[RPBE] ZrVGe in I4/mmm, (001) surface: N adsorption energy (RPBE) = -0.36 eV
[hybrid DFT (HSE06)] KCuTe in #194: theoretical smallest direct gap = 1.74 eV
[DFT-PBE] KLaCu4 in #191: theoretical electronic band gap = 0.00 eV
[DFT (r2SCAN)] UMoO6 (uranyl molybdate) in #146: magnetic moment per atom = 0.00 μ_B/atom
[VASP (PBEsol, Makov-Payne)] O on a fourfold site next to Nb and Si in HfO2 at a relative chemical potential Δμ(O) of −3 eV (remark: Fermi level 2 eV below the conduction edge): formation energy of the defect = 1.35 eV
[DFT-PBE] B2 YAg, (211) slab: surface formation energy = 1.06 J m-2
[DFT (r2SCAN)] Ruddlesden-Popper Sr2HfO4 in #139: ρ = 6.51 g/cm3, formation energy with respect to competing phases = 25 meV/atom, E_coh = 6.48 eV atom⁻¹
[r2SCAN+U] Ba2FeO4 in I4/mmm: heat of formation = -2.43 eV atom⁻¹
[DFT-PBE] LaPtGe in #109: ρ = 9.64 g/cm3, formation energy with respect to competing phases = -84 meV/atom, E_coh = 5.59 eV atom⁻¹, Fermi-level density of states = 0.61 per eV per atom
[our DFT code (r2SCAN)] GaSb (dopant: Zn, doping density: 10^19.95/cm³, growth: 700 °C at anion share 0.65) (remark: in holes, at the solubility limit): common logarithm of the doping limit per cubic centimetre = 20.79
[r2SCAN+rVV10] V2ReTc in #225: cell volume per atom = 13.6 Å3/atom
[DFT (r2SCAN)] Li10MgCd2H16 in #166: ρ = 2.04 g/cm3, formation energy with respect to competing phases = 37 meV/atom, E_coh = 2.28 eV atom⁻¹
[r2SCAN+rVV10] RaBe3O4 in P1: theoretical electronic band gap = 3.26 eV
[r2SCAN+rVV10] Cd3Br2 in #164: cell volume per atom = 31.1 Å3/atom
[PBE segregation energy in McLean's isotherm] Cu–0.15% In with a grain size of 33 nm and Σ5(100) twist grain boundaries: in-grain solute concentration cg = 0.001 at%
[PET-MAD, on a structure that it relaxed and DFT didn't] Ni2BiSb in #187, (10-10) slab: H adsorption energy from a machine-learned potential (structure relaxed with the same potential) = -0.48 eV, CH3 adsorption energy from relaxation with a machine-learned potential = 0.52 eV, adsorption energy difference E_ads(H) − E_ads(CH3) from MLIP relaxations = -1.00 eV